* ZnSn3Te4 in Pm-3m: SevenNet-0 (machine-learned potential) lowest zone-centre optic mode frequency (negative when imaginary) -85.34 cm-1
* Ti5V3Si8 in Cmmm: PBEsol (remark: without LO-TO splitting) highest optical phonon frequency at Γ 418 cm-1